[r²SCAN] Ge7SSe2Te4 [Cm], neutral Ge vacancy (site 4 of 7), 42-atom cell: calculated largest Eg near the Fermi energy = 0.511 eV, calculated occupied-unoccupied gap = 0.000 eV
[MS-B86bl] In₄Ga₃BSb₈ [P3m1, #156]: enthalpy of formation = 0.03 eV/atom
[r²SCAN] TiNbCN [P-6m2, #187], phosphorus dopant on a carbon site (PC) (next to 5 Nb), x_P = 16.7%: average of the 5 shortest interatomic distances from the doping site = 2.621 Å, lattice volume change on a per-atom basis = 3.099 %
[PBEsol] Ti-Mo-Ir compound Ti₄MoIr₅ [P4/mmm, #123], (110) surface plane, 4.0 Å slab: surface energy γ = 2.54 J m-2